At the r²SCAN+rVV10 level, the etch step *Al + *OH + HBr(g) → *Al-Br + H2O(g) (HBr turning OH into H2O; once the site has reacted with 1 HBr) on clean α-Al2O3(0001) surface (1.37 nm² cell) shows a Al-Br distance at the transition state (a bond that the reaction forms) of 2.54 Å, a O-H distance at the transition state (a bond that the reaction forms) of 1.67 Å, a scissile Br–H bond length in the transition structure of 1.52 Å, a O-Al distance at the transition state (a bond that the reaction breaks, shortest of 3) of 1.88 Å and a O-Al distance at the transition state (a bond that the reaction breaks, longest of 3) of 2.58 Å.
According to r²SCAN+rVV10, the etch step *AlBr + *Br → AlBr2(g) (the Al is an adatom, and takes Br from the terrace) on Br-covered RuAl(110) (1.0 Br/nm² on the terrace) (1.00 nm² cell) (remark: its electronic state is in doubt; r2SCAN+rVV10's magnetism here may be an artefact) has an Al-Br separation at the saddle point (bond formed in the reaction) of 2.35 Å, a Ru–Br distance at the saddle point, shorter of two bonds broken by the reaction of 3.58 Å, a Ru-Br distance at the transition state, a bond that the reaction breaks, longer of two of 4.11 Å and a lower bound on the imaginary frequency of the transition state of 28 cm^-1.
At the r²SCAN+rVV10 level, the etch step *AlBr2 + *Br → AlBr3(g) (the Al is an adatom, and takes Br from the terrace) on Al(111) with 3.6 Br/nm² on the terrace (1.10 nm² cell) shows an Al-Br separation at the saddle point (bond formed in the reaction) of 3.32 Å and a lower bound on the imaginary frequency of the transition state of 93 cm^-1.